With DFT-LDA, we obtain for ordered Mg0.5Zn3.5S3O (space group P3m1, #156) a ΔH_f of -1.14 eV per atom.

Calculations on YScGa2 (space group Amm2, #38) with r2SCAN+SOC yield a ΔH_f of -0.72 eV per atom.